Calculated properties

formula	theory	energy from the start [eV]
Si: silicon with 3 H added, structure 85332a	PBEsol	-0.54